Relaxed structures from a DFT study of the reaction BH3* → BH2* + H* on Rh(211) precovered with 1.7 hfac per nm²

They can include metastable forms and reference structures, such as a clean host or a free molecule. Learned potentials proposed many of the starting structures, and made any amorphous part.

A slab (C15F18H3O6Rh120), relaxed in rev-vdW-DF2 with the first 60 atoms held:
162
Lattice="13.4753 0 0 -2.6951 13.2031 0 0 0 27.5" pbc="T T F"
Rh 6.738 0 6
Rh -0.27 1.32 6
Rh 6.199 2.641 6
Rh -0.808 3.961 6
Rh 5.66 5.281 6
Rh -1.347 6.601 6
Rh 5.121 7.922 6
Rh -1.887 9.242 6
Rh 4.582 10.562 6
Rh -2.426 11.883 6
Rh 2.156 0.44 6.778
Rh 8.624 1.76 6.778
Rh 1.617 3.081 6.778
Rh 8.085 4.401 6.778
Rh 1.078 5.721 6.778
Rh 7.546 7.042 6.778
Rh 0.539 8.362 6.778
Rh 7.007 9.682 6.778
Rh 0 11.002 6.778
Rh 6.468 12.323 6.778
Rh 11.05 0.88 7.556
Rh 4.043 2.2 7.556
Rh 10.511 3.521 7.556
Rh 3.504 4.841 7.556
Rh 9.972 6.161 7.556
Rh 2.965 7.482 7.556
Rh 9.433 8.802 7.556
Rh 2.426 10.122 7.556
Rh 8.894 11.443 7.556
Rh 1.887 12.763 7.556
Rh 0 0 8.334
Rh 6.468 1.32 8.334
Rh -0.539 2.641 8.334
Rh 5.929 3.961 8.334
Rh -1.078 5.281 8.334
Rh 5.39 6.601 8.334
Rh -1.617 7.922 8.334
Rh 4.851 9.242 8.334
Rh -2.156 10.562 8.334
Rh 4.312 11.883 8.334
Rh 8.894 0.44 9.112
Rh 1.887 1.76 9.112
Rh 8.355 3.081 9.112
Rh 1.347 4.401 9.112
Rh 7.816 5.721 9.112
Rh 0.808 7.042 9.112
Rh 7.277 8.362 9.112
Rh 0.27 9.682 9.112
Rh 6.738 11.002 9.112
Rh -0.269 12.323 9.112
Rh 4.312 0.88 9.89
Rh 10.78 2.2 9.89
Rh 3.773 3.521 9.89
Rh 10.241 4.841 9.89
Rh 3.234 6.161 9.89
Rh 9.702 7.482 9.89
Rh 2.695 8.802 9.89
Rh 9.163 10.122 9.89
Rh 2.156 11.443 9.89
Rh 8.624 12.763 9.89
Rh 12.65 3.958 10.647
Rh 5.633 5.274 10.646
Rh 5.1 7.922 10.646
Rh 11.031 11.881 10.649
Rh 13.187 1.313 10.653
Rh 6.178 2.632 10.653
Rh 12.11 6.599 10.652
Rh 11.563 9.239 10.652
Rh 4.561 10.563 10.654
Rh 4.014 13.198 10.663
Rh 2.133 0.44 11.424
Rh 8.599 1.756 11.392
Rh 1.591 3.071 11.415
Rh 8.056 4.395 11.401
Rh 1.065 5.715 11.388
Rh 7.516 7.032 11.4
Rh 0.515 8.361 11.395
Rh 6.989 9.677 11.387
Rh -0.027 10.999 11.401
Rh 6.441 12.324 11.398
Rh 11.05 0.906 12.212
Rh 4.04 2.184 12.196
Rh 10.511 3.529 12.178
Rh 3.511 4.843 12.22
Rh 9.977 6.155 12.206
Rh 2.967 7.483 12.178
Rh 9.434 8.77 12.214
Rh 2.429 10.125 12.219
Rh 8.894 11.442 12.183
Rh 1.89 12.747 12.251
Rh 0 0.001 13.022
Rh 6.476 1.314 13.032
Rh 12.932 2.65 13.005
Rh 5.94 3.96 13.014
Rh -1.062 5.281 13.011
Rh 5.385 6.609 13.005
Rh -1.607 7.914 13.028
Rh 4.867 9.253 13.006
Rh 11.303 10.556 13.023
Rh 4.325 11.888 13.033
Rh 8.905 0.45 13.703
Rh 1.859 1.775 13.744
Rh 8.325 3.063 13.683
Rh 1.361 4.428 13.689
Rh 7.776 5.732 13.689
Rh 0.778 7.031 13.679
Rh 7.263 8.367 13.691
Rh 0.224 9.676 13.691
Rh 6.727 11.003 13.688
Rh -0.302 12.283 13.688
Rh 3.782 3.522 14.444
Rh 9.104 10.129 14.418
Rh 8.586 12.732 14.422
Rh 4.248 0.861 14.517
Rh 10.748 2.199 14.489
Rh 10.186 4.816 14.459
Rh 3.194 6.173 14.465
Rh 9.675 7.485 14.464
Rh 2.662 8.776 14.465
Rh 2.113 11.409 14.477
O 1.35 1.622 15.805
O 11.155 2.917 16.322
C 10.957 4.232 16.336
O 3.694 6.834 16.289
C 3.506 8.146 16.314
C 4.38 1.89 16.447
O 3.976 3.147 16.392
F 5.879 8.406 16.398
C 3.481 0.744 16.549
C 2.045 0.862 16.52
F -0.15 4.475 16.501
C 9.573 4.717 16.515
O 9.454 7.144 16.51
C 2.133 8.655 16.515
F 6.662 2.588 16.578
F 12.151 6.312 16.648
F 4.688 10.225 16.639
O 1.99 11.066 16.555
H 8.893 3.901 16.787
H 1.448 7.853 16.817
C 12.155 4.988 16.934
C 4.719 8.895 16.888
F 6.251 0.482 17.016
C 9.127 6.014 16.957
C 5.756 1.738 17.118
C 1.803 9.946 17.08
F -1.227 11.829 17.076
H 1.175 13.086 17.099
F 13.406 0.148 17.383
F 6.848 5.628 17.46
C -1.448 13.12 17.453
C 8.017 6.012 18.036
F 4.75 8.737 18.233
F 12.133 4.869 18.285
F -0.141 9.391 18.32
F 5.662 2.033 18.436
C 1.099 9.924 18.456
F 7.848 7.224 18.577
F 1.643 0.05 18.735
F 8.299 5.133 19.023
F 0.985 11.152 18.98
F 1.787 9.151 19.323
